| Formula | Space group | Case | expt. | Functional | Formation energy [eV per atom] |
|---|---|---|---|---|---|
| monoclinic AsMn₂ | Pm, monoclinic | - | - | r²SCAN | -0.32 |
| triclinic CuF₆Ni | P1̄, triclinic | - | - | r²SCAN+U | -1.75 |
| monoclinic CrOs₃Ta₂V₂ | Pm, monoclinic | NSP calculation | - | r²SCAN | -0.22 |
| hexagonal FeI₃O₉ | P6₃, hexagonal | - | - | r²SCAN | -0.54 |
| tetragonal Cl₄KLi₂Tl | I422, tetragonal | - | - | r²SCAN+rVV10 | -1.89 |
| RbPdAuCl4 | P-1 | - | - | r²SCAN | -1.03 |
| monoclinic CuF₄Na | C2/m, monoclinic | - | - | r²SCAN | -2.11 |
| orthorhombic AgHgSeTeTl | Cmc2₁, orthorhombic | - | - | r²SCAN+rVV10 | -0.23 |
| orthorhombic FeO | Ama2, orthorhombic | - | FeO (wüstite, Fm-3m): formation enthalpy -272 kJ/mol (298.15 K, actual composition about Fe0.95O) | r²SCAN+U | -1.28 |
| trigonal Cl₄O₃SSe | P3̄, trigonal | - | - | r²SCAN | -0.70 |
| triclinic KO₄S | P1̄, triclinic | - | formation enthalpy -1916.1 kJ/mol for K2S2O8 (298 K) | r²SCAN+rVV10 | -1.63 |
| trigonal MnNa₂O₆Te | P3̄1c, trigonal | - | - | r²SCAN+U | -1.77 |
| rhombohedral SiCH₆ | R3, rhombohedral | - | - | r²SCAN+D4 | -0.12 |
| tetragonal CaF₄Mg | I4₁/a, tetragonal | - | - | r²SCAN | -3.98 |
| Bi3ThO4F5 | P4/n | - | - | r²SCAN | -2.64 |
| NiHfF6 | Fm-3m | - | - | r²SCAN+U | -3.40 |
| trigonal C₉CaNa | P3̄m1, trigonal | - | - | r²SCAN+rVV10 | -0.04 |
| tetragonal Cl₁₂Cs₄FeSb | P4/mmm, tetragonal | - | - | r²SCAN+U+rVV10 | -1.64 |
| La2CoMoO6 | P21/c | - | - | r²SCAN+U | -2.83 |
| cubic Li₆PdSn | Fm3̄m, cubic | - | - | r²SCAN | -0.26 |
| hexagonal LiMgSc₆ | P6̄m2, hexagonal | - | - | GGA-PBE | 0.10 |
| monoclinic CrFe₃O₆ | Pc, monoclinic | - | - | r²SCAN+U | -1.86 |
| tetragonal Cs₂F₄Pd | I4/mmm, tetragonal | - | - | r²SCAN | -2.37 |
| trigonal As₃NaZn₄ | P3̄m1, trigonal | - | - | r²SCAN | -0.33 |
| trigonal B₅Ca₂Pt₉ | P3m1, trigonal | - | - | r²SCAN | -0.56 |
| hexagonal B₆Lu₂Y | P6/mmm, hexagonal | - | - | r²SCAN | -0.72 |
| hexagonal AuGa₃Sr₂ | P6̄m2, hexagonal | - | - | r²SCAN | -0.64 |
| orthorhombic GaLaPt | Pnma, orthorhombic | NSP calculation | - | r²SCAN | -1.12 |
| cubic Ag₃Ba₄Ge₂₀ | Pm3̄n, cubic | - | - | r²SCAN | -0.30 |
| orthorhombic BaBiRbSeSnTe₄ | Cmc2₁, orthorhombic | - | - | r²SCAN+rVV10 | -0.91 |
| LiZnPS4 | I-4 | - | - | r²SCAN+rVV10 | -0.79 |
| tetragonal Pb₉Rb₄ | I4mm, tetragonal | - | - | r²SCAN | -0.28 |